DFT results

When a vacant O site next to Sr replacing Hf (Va_O–Sr_Hf) in HfZrO4 [Pc] (polar orthorhombic phase, Hf and Zr in alternate (001) planes, charge -1, spin 1/2, on the O site with 2 Hf and 1 Zr at a mean 2.11 Å, about C1 symmetry, nucleus: Zr with 6 O at 2.03 to 2.24 Å, with the most spin) is calculated with r²SCAN on HSE06 geometries, the C_Q(⁹¹Zr) is -52.2 MHz and the Voronoi spin population of the atom is 0.322 electrons.

We ran HSE06 ΔSCF on r²SCAN geometries on a Ga atom (neighbours O at 1.85, 1.88, 1.90 and 1.94 Å; nearest metal Ga at 2.87 Å; 3.09 Å from the defect) at interstitial H (charge +1; as a hydroxyl; nearest metals Ga at 2.4 Å, Zn at 2.5 Å, Ga at 3.0 Å, Ga at 3.1 Å and Ga at 3.2 Å) in amorphous Ga-Zn oxide (Ga:Zn = 5:1) (remark: not checked against measurements; a learned potential made the glass; without the cell's charged background, about 0.2 eV higher per unit of positive charge) and found that its Ga 2p BE shift vs. mean Ga BE of the defect-free film is 0.44 eV.